{"formula": "rhombohedral In2Al5P2As5", "sg": "R3m", "case": "S_P (next to 1 Al and 3 In), 25% S", "xc": "AM05", "computed energy of the lowest unoccupied state relative to the highest occupied state [eV]": 0.000}
{"formula": "rhombohedral cobalt titanate", "sg": "R-3", "case": "(0001) slab, 13.8 Å film", "xc": "r²SCAN", "work function Φ [eV]": 4.6}
{"formula": "trigonal ScHf3Zn8", "sg": "P3m1", "case": "neutral V_Zn (site 2 of 4), 36-atom cell, from the pure elements", "xc": "SOGGA", "remark": "doubtful: it includes the strain energy of another functional's geometry", "E_form [eV]": 2.3}
{"formula": "Zr5Al3", "sg": "I4/mcm", "case": "(101) surface, 4.8 Å film", "xc": "HSE", "electronic DOS in a window of about ±0.2 eV centered on the Fermi energy [states/eV per atom]": 0.708}
{"formula": "orthorhombic Hf2Zr3Rh3", "sg": "Immm", "case": "(100) slab, 8.5 Å film", "xc": "r²SCAN", "work function Φ [eV]": 3.8}
{"formula": "Au2Cu", "sg": "I4/mmm", "case": "Hg substituting for Au, 1 in 18", "xc": "AM05", "electronic DOS in a window of about ±0.4 eV centered on the Fermi energy [states/eV per atom]": 0.277}
{"formula": "ThZr2O6", "sg": "C2/m", "xc": "HSE", "computed band gap [eV]": 6.1}
{"formula": "tetragonal RbSrSb", "sg": "P4/nmm", "case": "(100) slab, 5.6 Å film", "xc": "PET-OMat-S+D3(BJ) (machine-learned potential)", "surface energy [J/m^2]": 0.4}
{"formula": "Au8AgZn6", "case": "(0001) film, about 11 Å thick (on the ordered crystal's own axes), with Cu for the outermost Au", "xc": "r²SCAN", "computed band gap [eV]": 0.0}
{"formula": "tetragonal CaCu8As4", "sg": "I4/m", "xc": "optPBE-vdW", "electronic DOS in a window of about ±0.4 eV centered on the Fermi energy [states/eV per atom]": 0.312}
{"formula": "rhombohedral K4NaAt5", "sg": "R-3m", "case": "(11-20) slab, 7.5 Å film", "xc": "PET-MAD-S 1.6 (machine-learned potential)", "surface energy [J/m^2]": 0.2}
{"formula": "tetragonal LaTiPt2Zn", "sg": "I-4m2", "case": "(100) slab, 4.0 Å film", "xc": "PBEsol+DMFT", "maximum long-time d-shell magnetic moment in the paramagnetic phase [μB]": 0.568, "maximum short-time (τ = 0) d-shell moment [μB]": 1.686, "m*/m_band": 1.340}
{"formula": "tetragonal RbAgI2", "sg": "I-4m2", "case": "(100) slab, 4.5 Å film", "xc": "GGA-PBEsol", "EA [eV]": 2.9}
{"formula": "monoclinic La3GaO", "sg": "C2/m", "xc": "r²SCAN", "electronic DOS in a window of about ±0.4 eV centered on the Fermi energy [states/eV per atom]": 0.814}
{"formula": "orthorhombic In3Al2P4As", "sg": "Imm2", "case": "(010) slab, 6.1 Å film", "xc": "PET-OMat-S (machine-learned potential)", "surface energy [J/m^2]": 0.7}
{"formula": "orthorhombic La2Ni2Ga", "sg": "Cmmm", "xc": "rMS-RPBEl", "remark": "doubtful: it includes the strain energy of another functional's geometry", "E_form [eV per atom]": -0.4}